When Zr4CoGa (101) (No. 124) (slab thickness = 8.3 Å) is calculated with vdW-DF-C09, the workfunction is 3.2 eV.